Ca2Zn3Al in No. 194, substitutional gold impurity at the zinc site, 1 of 18 replaced by PET-OMat-S (machine-learned potential) → substitution energy -1.00 eV
TaNb5As3P3 in No. 44, neutral tantalum monovacancy, 48 atoms per supercell by HSE06 → DOS near EF (about ±0.4 eV) 0.256 states/eV per atom
CaY2ZrAs4 in No. 10, substitutional sodium impurity at the calcium site, 1 of 4 replaced by r²SCAN → DOS near EF (about ±0.4 eV) 0.220 states/eV per atom
Ti3Pd3Ge2Si, (10-10)-cut slab, film thickness ~11 Å, plane indexed on the ordered lattice, Sn replacing the outermost Ge atoms by PBEsol → average nearest-neighbor distance 2.534 Å, height difference Δz between the highest and lowest atoms 10.37 Å, dNN between a substituted site and the rest of the film 2.636 Å